Simulation summary

| formula | space group | case | theory | remark | result |
|---|---|---|---|---|---|
| Au atom inserted into amorphous Ni₅₀Ta₅₀ | - | relaxed from the largest voids, mean over sites | r2SCAN meta-GGA | a learned potential made the glass | Bader partial charge of gold at rest, not at the saddle point -1.28 e; volume of the Bader basin of Au at its resting site 20.2 Å3; m_Au at the local minimum 0 μB; distance from Au to its nearest neighbor at rest 2.55 angstrom |
| clean TiC(100) | - | ordered monolayer of the phosphonic acid C8H19O3P (R-PO(OH)2 → RPO3H* + ½ H2, R = octyl), 3.06 molecules per nm², 2 per cell | BEEF-vdW on rev-vdW-DF2 geometries | not checked against measurements | monolayer formation energy per molecule from the uncoated substrate and the vapor (negative values favorable) -1.81 eV; WF of the uncoated surface 4.65 eV |
| reaction IrCp(CO)2* → Ir(CO)2* + (Cp)* on Ir(111) | - | - | harmonic transition-state theory on r2SCAN+rVV10//rev-vdW-DF2 | the same calculation in rev-vdW-DF2 missed its lab check on barriers; an adsorbate's ring lies on the surface, and has nearly left its metal | log10(kf/s⁻¹) at 200 °C 9.0; log10(kf/s⁻¹) at 300 °C 9.7; log10(kf/s⁻¹) at 400 °C 10.2 |
| Si₂Ti | #70 | Ir randomly substituted for Ti, 11.9 per 100 lattice sites, or 36% of the Ti sites | r2SCAN on PBEsol geometries | a cell changed shape, which a film might not allow | DOS at EF 0.31 states/(eV atom) |
| Cu | #225 | cleavage fracture on a (100) plane decorated with P_Cu substitutional defects, 3.92 P per nm² or 1 per 4 primitive cells of the plane, neutral cell, cut between atomic planes 1.79 Å apart | r2SCAN meta-GGA | - | cleavage stress σ at an opening of 0.25 Å (unrelaxed) 15.8 GPa; cleavage stress σ at an opening of 0.45 Å (unrelaxed) 19.7 GPa; cleavage stress σ at an opening of 0.54 Å (unrelaxed) 20.2 GPa; cleavage stress σ at an opening of 0.65 Å (unrelaxed) 19.6 GPa; cleavage stress σ at an opening of 0.9 Å (unrelaxed) 17.1 GPa; cleavage stress σ at an opening of 1.4 Å (unrelaxed) 10.5 GPa |
| silicon-rich amorphous SiN:H containing 13 at.% hydrogen (modeled as Si₅₂N₅₆H₁₆) | - | one He atom, at one cell's bottleneck, in a ring of 6 Si and 6 N atoms, centred 1.89 Å from the nearest atom of the undisturbed glass, closest contact He to N 2.14 Å | PBE0-D3(BJ) on r2SCAN+rVV10 geometries | not checked against measurements; the glass is a bond-switching model | permeation barrier (highest point on the lowest-barrier path through the glass, relative to the free gas) 1.20 eV; Ea for diffusion (highest transition state on the easiest route through the glass vs. the most stable site) 1.16 eV |
| Sc-N bond cleavage of ScF₂(H₂O)-NHSc(OH)₂(H₂O) by aqueous H₂O₂ on a path conserving the O-O bond of H₂O₂, with ScF₂(H₂O)-NHSc(OH)₂(H₂O) a cluster model of ScN | - | 3 further explicit waters, etchant at 1 mol/L, an alternative to the lowest path found, a path on which the metal first binds the new group | r2SCAN-D4/SMD//B3LYP-D4 | this method missed its lab check; the metal has fewer neighbors than in many solids, so may react far more easily than its film; the metal may hold too few waters; ωB97M-V's barriers on metals are below measured ones; forms with a further bridge, which can be much lower, were left out | free energy of activation ΔG_act (25 °C, max. rise from reactants or any prior minimum) 57.1 kJ mol⁻¹ |
| bare W(110) | - | C atom (in C4H10AlO; bonded to 3 H and Al) of the adsorbed product of the step AlMe2(OiPr) → AlMe(OiPr)* + Me*, coverage 0.88 per nm² | RPBE ΔSCF on r2SCAN+rVV10 geometries | its lab check passed, but had no case like this; the product may have lower forms; a charge-transfer final state, so the main line may lie higher | C 1s BE (vs. EF, one-point calibration to experiment) 283.65 eV |